Calculated properties

Ir7MoN16 in P1, triclinic / HSEsol / theoretical E_gap 0.75 eV
MnRh5 in Cmmm, orthorhombic / r2SCAN meta-GGA / modulus of elasticity in shear 132 GPa / tensile modulus 332 GPa
CaMgGe in P4/nmm, tetragonal / r2SCAN meta-GGA / net magnetization 0.00 μB per atom
Y3SiO in Pnma, orthorhombic / r2SCAN meta-GGA (remark: the magnetic order is undecided) / maximum atomic magnetic moment μ_max 0.13 μB / magnetisation μ_0M 0.11 T / abs(P(E_F)) 24 %
6H-SiC, Ag_i / the study of a defect in DD-RSH-CAM (with r2SCAN's lattice and size correction) / DD-RSH-CAM donor ionization energy 0.39 eV / acceptor charge transition level (CTL) of the defect above E_V in DD-RSH-CAM 2.75 eV / DD-RSH-CAM depth of the defect's deepest level from the nearer band edge 0.39 eV
Ti6PdGe in Pm-3, (211) surface / r2SCAN meta-GGA (remark: on (211), next to Ti, at a higher saddle than the lowest, with the bond at 1.73 Å) / r2SCAN saddle-point energy for N2 dissociation -3.176 eV
(110) Ca2InPN4 surface in Pmn21, orthorhombic / r2SCAN meta-GGA / surface energy σ 0.80 J/m²
alpha-Ti3SiC2, isolated S solute atom / r2SCAN meta-GGA / enthalpy of solution of S substituting for C -0.75 eV / heat of solution of sulfur on the carbon sublattice at the solubility limit 1.97 eV / relaxation volume of S on the C site 7.9 Å3
(012) Ni4Ge3Si surface in P21/m, monoclinic, without spin polarization / r2SCAN meta-GGA / surface energy σ 1.39 J/m²
YMn6Sn6 in P6/mmm, hexagonal / r2SCAN meta-GGA / formation enthalpy -0.19 eV per atom
(101) Ba4Ag3In surface in Pm, monoclinic / r2SCAN meta-GGA / surface energy σ 0.43 J/m²
(101) NbBO4 surface in I41/amd, tetragonal / r2SCAN meta-GGA / surface energy σ 0.90 J/m²
Mg7Hg8ZnO16 in C2/m, monoclinic / r2SCANh / formation enthalpy -1.59 eV per atom
Ba2Ir3O9 in I23, (211) surface / r2SCAN meta-GGA / surface energy σ 1.16 J/m²
Ca2Pt2Ag in Immm, orthorhombic / r2SCAN meta-GGA / bulk modulus 86 GPa
WO2F2 in Pmc21, orthorhombic / r2SCAN+rVV10 / ρ_calc 4.39 g cm⁻³ / decomposition energy ΔE_d (compound minus competing phases) 60 meV per atom / atomisation energy per atom 5.75 eV per atom